Computed values

crystal  symmetry  theory  result
lithium manganese(II) phosphate  Cmcm, No. 63  r²SCAN+U  vibrational Helmholtz energy A_vib at 50 K 85 meV per atom; vibrational Helmholtz energy A_vib at 100 K 84 meV per atom; vibrational Helmholtz energy A_vib at 200 K 76 meV per atom; vibrational Helmholtz energy A_vib at 298 K 63 meV per atom; vibrational Helmholtz energy A_vib at 600 K -12 meV per atom; vibrational Helmholtz energy A_vib at 1000 K -163 meV per atom
ZnBeS2  Pna21, No. 33  r²SCAN  formation energy per atom -1.1 eV/atom